Simulation summary

With r2SCAN, we obtain for TaNb5W2 [I4/mmm] a ħω_p of 7.54 eV, a Fermi velocity v_F (rms) of 5.95 ×10⁵ m/s, a ρ_0λ product of 5.63 ×10⁻¹⁶ Ω m², a ħω_p,min of 6.88 eV, a Drude plasma energy (maximum over directions) of 7.85 eV and a ρ × λ (best axis) of 5.12 ×10⁻¹⁶ Ω m².
Calculations on Sn₄Ag₆Ba [P6̄m2] with r2SCAN yield a ħω_p of 4.59 eV, a Fermi velocity v_F (rms) of 6.70 ×10⁵ m/s, a ρ_0λ product of 17.1 ×10⁻¹⁶ Ω m², a ħω_p,min of 4.22 eV, a Drude plasma energy (maximum over directions) of 5.25 eV and a ρ × λ (best axis) of 13.6 ×10⁻¹⁶ Ω m².
Calculations on Pd₁₂Ba₂P₇ [P3̄] with r2SCAN yield a ħω_p of 2.51 eV, a Fermi velocity v_F (rms) of 2.56 ×10⁵ m/s, a ρ_0λ product of 22.1 ×10⁻¹⁶ Ω m², a ħω_p,min of 2.06 eV, a Drude plasma energy (maximum over directions) of 3.23 eV and a ρ × λ (best axis) of 14.7 ×10⁻¹⁶ Ω m².
With r2SCAN, we obtain for Pd₉Ti₂Sc [P4/mmm] a ħω_p of 3.26 eV, a Fermi velocity v_F (rms) of 6.39 ×10⁵ m/s, a ρ_0λ product of 31.2 ×10⁻¹⁶ Ω m², a ħω_p,min of 3.13 eV, a Drude plasma energy (maximum over directions) of 3.32 eV and a ρ × λ (best axis) of 30.5 ×10⁻¹⁶ Ω m².
With r2SCAN, we obtain for ZnIrRh₂ [Cm] a ħω_p of 5.35 eV, a Fermi velocity v_F (rms) of 3.89 ×10⁵ m/s, a ρ_0λ product of 7.86 ×10⁻¹⁶ Ω m², a ħω_p,min of 3.30 eV, a Drude plasma energy (maximum over directions) of 6.78 eV and a ρ × λ (best axis) of 4.92 ×10⁻¹⁶ Ω m².
Calculations on Mo₂Lu₂C₃ [C2/m] with r2SCAN yield a ħω_p of 2.78 eV, a Fermi velocity v_F (rms) of 3.80 ×10⁵ m/s, a ρ_0λ product of 26.5 ×10⁻¹⁶ Ω m², a ħω_p,min of 2.11 eV, a Drude plasma energy (maximum over directions) of 3.39 eV and a ρ × λ (best axis) of 17.4 ×10⁻¹⁶ Ω m².
With r2SCAN, we obtain for PtNb₃Ta₄ [P4/mmm] a ħω_p of 6.19 eV, a Fermi velocity v_F (rms) of 6.46 ×10⁵ m/s, a ρ_0λ product of 8.73 ×10⁻¹⁶ Ω m², a ħω_p,min of 6.14 eV, a Drude plasma energy (maximum over directions) of 6.21 eV and a ρ × λ (best axis) of 8.63 ×10⁻¹⁶ Ω m².
Calculations on InRh₅Ca₂Ge₂ [P4/mbm] with r2SCAN yield a ħω_p of 3.51 eV, a Fermi velocity v_F (rms) of 4.72 ×10⁵ m/s, a ρ_0λ product of 19.7 ×10⁻¹⁶ Ω m², a ħω_p,min of 2.29 eV, a Drude plasma energy (maximum over directions) of 5.14 eV and a ρ × λ (best axis) of 9.23 ×10⁻¹⁶ Ω m².